Simulation summary

With r2SCAN+rVV10, we obtain for Cl/β-Si3N4(0001) (single adatom, clean surface) (remark: a lower site may have been missed; the adatom is metastable, as it's lower once it enters or rearranges the surface; the surface is metastable, as it has a lower form) a distance to the nearest Si atom (at its lowest site) of 2.02 Å, a height above the clean surface's outermost atom (at its lowest site) of 1.59 Å, a Bader charge (at its lowest site) of -0.77 e and a magnitude of its Hirshfeld spin moment (at its lowest site) of 0.01 μB.

With r2SCAN+rVV10, we obtain for a single Co adatom on Si(100)-(2×1), with one Cl on each dimer atom (remark: the saddle lies beneath the surface; functionals disagree on its spin) a distance to the nearest Si atom (at the easiest hop's saddle) of 2.17 Å, a height above the clean surface's outermost atom (at the easiest hop's saddle) of -2.89 Å, a Bader charge (at the easiest hop's saddle) of -0.52 e and a magnitude of its Hirshfeld spin moment (at the easiest hop's saddle) of 1.00 μB.

Calculations on a single Sb adatom on bare NiSi(010), in the setting Pnma, whose b is the shortest axis with r2SCAN+rVV10 (remark: probably depends on the cell's size; the thin slab distorts; the surface is metastable, as it has a lower form) yield a distance to the nearest Si atom (at its lowest site) of 2.53 Å, a height above the clean surface's outermost atom (at its lowest site) of 1.79 Å, a Bader charge (at its lowest site) of 0.04 e and a magnitude of its Hirshfeld spin moment (at its lowest site) of 0.00 μB.